Calculated properties

| crystal | space group | system | functional | remark | result |
|---|---|---|---|---|---|
| reaction Cu(dmap)2* → Cu(dmap)* + dmap* on Al-terminated θ-CuAl2(001) precovered with 15.9 Al per nm² | - | 1.83 nm² cell, dmap: 1-dimethylamino-2-propoxide | harmonic transition-state theory on optB88-vdW//rev-vdW-DF2 | the same calculation in rev-vdW-DF2 missed its lab check on clean surfaces' barriers; the surface itself rearranges; may be too fast, as any rise to the separated fragments isn't counted | log10 of the reactive sticking probability at 300 °C 0.0 |
| Al2Ti | #65 | aluminum-on-titanium-site plus titanium monovacancy pair, in the setting with a < b | RPBE | the same calculation in r2SCAN missed its lab check on diffusion in compounds; uses lower magnetic states in which it wasn't relaxed | activation energy for migration along [100] 2.13 eV; activation energy for diffusion along a (formation + migration), stoichiometric crystal at 300 °C 4.31 eV; migration energy along the c axis 2.72 eV; c-axis diffusion activation energy Q, E_f + E_m, stoichiometric composition at 300 °C 4.90 eV; diffusion barrier along [001] with the lowest metastable state along the pathway as the energy zero 2.54 eV |
| the gas-phase reaction Si(CH3)3(OCH(CH2N(CH3)2)(CH3)) → CH3CHCHN(CH3)CH3 + Si(CH3)3(OH) | - | - | r²SCAN+rVV10//PBE0-D3(BJ) | not checked against measurements | ΔH_r(T = 298 K) 36.3 kJ/mol |
| slab model of the orthorhombic Pca21 Hf0.5Zr0.5O2 (101) surface (free-standing, 4 cation layers) | - | polarized along c, alternating planes of hafnium and zirconium, F⁻ attached to the positive face and fluorine substituted for oxygen on the negative face, 1 of each per 37 Å² | r²SCAN+rVV10 | the same calculation in HSE06 missed its lab check; the k-mesh can miss a band edge | ionisation potential from the bulk valence band maximum at the positively polarised face 7.21 eV; bulk-referenced ionization potential of the negatively polarized surface 8.14 eV |
| alpha-As2Te3 | - | P_As, 4i Wyckoff site, 3 Te neighbours, mean distance 2.67 Å, chemical potentials set to the elemental phases | rev-vdW-DF2 with HSE06 band edges | not checked against measurements | midgap formation energy 0.37 eV; stable charge state q at midgap E_F 0.00 e |
| wurtzite AlN with Sn replacing Al at the 180° domain wall on (10-10) | - | IDB* (zigzag) domain wall, total defect charge q = +1, one per 93 Å² of wall area | r²SCAN+rVV10 | not checked against measurements; uncorrected for its images' field, which can attract the wall | binding energy of the defect to the domain wall, positive for attraction 0.015 eV; absolute energy difference between the two domains 0.000 eV |
| hydroxylated α-Al2O3 (0001) facet with bridge-bonded OH at a surface concentration of 15.3/nm² | - | surface O atom (bonded to H and 2 Al, and to Sn of the adsorbate; donating 2 H bonds to O; 0.1 Å above the adsorbate-free surface's top heavy atom) beside reacted SnF4 (split into F3HOSn (with OH from the slab, on O) and F (on Al)), areal coverage of 0.73 per square nanometer | r²SCAN+rVV10 | other products may be lower | O–H bond length 1.00 Å; min. O-Al bond distance 1.92 Å; longest O–Al bond 2.24 Å; r(O_surf–Sn_ads) 2.07 Å; shortest H···acceptor distance for H-bonds donated to O 1.86 Å |
| alpha-quartz SiO2 | - | nearest-neighbor V_O–V_O pair, charge -1, spin 1/2, about C2 symmetry, nucleus: Si with 3 O at 1.66 to 1.68 Å and 1 Si at 2.53 Å, 2.53 Å from the atom with the most spin, mean of 2 alike | HSE06 | - | site spin magnetisation (Voronoi-cell integration) 0.204 electrons; local s-channel spin population (PAW-sphere projection) 0.056 electrons; p-projected spin magnetization within the atom's PAW sphere 0.046 electrons; N_d↑ − N_d↓ in the atom's PAW sphere 0.006 electrons |
| InGaZnO4 in a low-density amorphous state at 4.75 g/cm³ | - | O atom (bonded to 2 In and 1 Ga; 3.03 Å from the defect) at an O vacancy (charge +2; the missing O was bonded to 3 In; nearest metals In at 2.3 Å, In at 2.5 Å, In at 2.7 Å, Ga at 3.2 Å and Ga at 3.6 Å) | r2SCAN | such values missed their lab check; a learned potential made the glass | electric quadrupole coupling constant C_Q of the O-17 nucleus 5.92 MHz; EFG asymmetry parameter η 0.32 |
| clean Mo(110) | - | C atom (in C3H9Si; bonded to 3 H and Si) of the adsorbed product of the step SiMe3(NMe2) → SiMe3* + NMe2*, areal coverage of 0.89 per square nanometer | r²SCAN ΔSCF on r²SCAN+rVV10 geometries | its lab check passed, but had no case like this; the product may have lower forms | C 1s core-level binding energy relative to E_F (calibrated against one experimental peak) 283.96 eV |
| fluorite CaF2 | - | nearest-neighbor O_F–H_i pair, charge-state-specific ground-state geometry | r2SCAN | the pair may not be bound; not checked against measurements | relaxation volume in charge state +2 with the Fermi level at the valence band maximum 16.3 Å^3; V_rel (q = +2, E_F = CBM) 37.9 Å^3; minimum dE_f/dε over defect orientations for biaxial tensile strain in the (001) plane, q = +2, E_F at the VBM -150 meV/%; maximum dE_f/dε over defect orientations for biaxial tensile strain in the (001) plane, q = +2, E_F at the VBM -113 meV/%; lowest slope of formation energy vs. tensile strain among defect orientations, uniaxial stress along [110], charge +2, Fermi level at the valence band maximum -54 meV/%; upper limit over orientations of the formation energy vs. tensile strain slope, uniaxial stress along [110], charge +2, Fermi energy at the valence band edge -25 meV/% |
| amorphous Si3N4 with 4.3 NH2 and 4.3 NH per nm² | - | tricarbonyl(2,3-dimethylbutadiene)ruthenium adsorbed on a full inhibitor layer of butanal (bound by butanal → C4H8O*; 0.9 per nm²), 1.16 nm² cell, gas at 10 Pa | transition-state theory on ωB97M-V//r²SCAN+rVV10 | not checked against measurements; one patch of a glass that a learned potential made; the slab has a lower form; with estimated vibrations | log10 of the equilibrium fractional coverage of the molecular (non-dissociated) precursor state at 250 °C, ignoring its reactions -7.1 |